Computed values

According to SOGGA, Ga substituting for Si in BeHfSi (space group P63/mmc) (1 in 24) (remark: doubtful) has an energy of substitution of 0.62 eV.
At the r2SCAN+D3(BJ) level, PdNbTaS6 (space group Cm) shows a volume per atom of 19.3 Å3/atom.
According to r2SCAN-L, Pb substituting for Sn (8-fold site) in La2Rh4AgSn3 (space group C222) (1 in 9) has a density of states N(E) averaged over approximately E_F ± 0.4 eV of 0.580 states/eV per atom.
According to PET-MAD-S 1.6 (machine-learned potential), neutral antisite Pt on the Si sublattice in PtBa2Si (space group R3m) (28-atom supercell, referenced to the pure elements) has an E_form of -0.12 eV.
According to r2SCAN+D3(BJ), a neutral H vacancy (site 2 of 3) in LiH3NI (space group P21) (48-atom cell, from the pure elements) has an E_form of 2.55 eV.
According to HSE, Ti5ReMo2 (space group Pmm2) has a density of states N(E) averaged over approximately E_F ± 0.4 eV of 0.903 states/eV per atom and a mixing energy relative to Ti5Mo3 and Ti5Re3 in the Pmm2 structure of 2.017 meV per atom.
According to GGA-PBEsol, a Mo atom occupying a Cr lattice site in dichromium boride (space group I4/mcm) (on 1 of 16 sublattice sites) has a density of states N(E) averaged over approximately E_F ± 0.4 eV of 0.821 states/eV per atom.
According to r²SCAN, W4Zn3MgN8 (space group C2/m) has a density of 11.26 g/cm^3, an average nearest-neighbor distance ⟨d_NN⟩ of 2.136 Å, an a-axis lattice constant of 22.06 Å, a b-axis lattice constant of 2.911 Å, a c-axis length of 5.039 Å and a β angle of the conventional unit cell of 103.2 degrees.